At the r²SCAN+rVV10 level, a surface O atom (bonded to 2 H and Zn; donating an H bond to Cl, donating an H bond to O; 0.6 Å above the adsorbate-free surface's top heavy atom) beside reacted HCl (split into Cl (on Zn) and H (on O)) on hydroxylated wurtzite ZnO(0001), with 5.6 bridging OH per nm² (coverage 0.92 per nm²) (remark: the slab has an unscreened polarization field; other products may be lower) shows an O-H bond length (min) of 0.97 Å, a largest bond length d(O–H) of 1.01 Å, a d(O–Zn) of 2.07 Å, a H···O distance of the donated hydrogen bond of 1.62 Å and a H···Cl distance of the donated hydrogen bond of 2.33 Å.
According to r²SCAN+rVV10, a surface O atom (bonded to 2 H and Al; donating an H bond to Br, donating an H bond to O; 0.1 Å above the adsorbate-free surface's top heavy atom) beside reacted HBr (split into Br (with no bond to the surface) and H (on O)) on AlN(10-10) surface with every topmost Al capped by one OH and every topmost N by one H (1.08 nm⁻² coverage) (remark: the surface is metastable, as it has a lower form; other products may be lower) has an O-H bond length (min) of 1.01 Å, a largest bond length d(O–H) of 1.03 Å, a d(O–Al) of 1.82 Å, a H···O distance of the donated hydrogen bond of 1.60 Å and a H···Br distance of the donated hydrogen bond of 1.99 Å.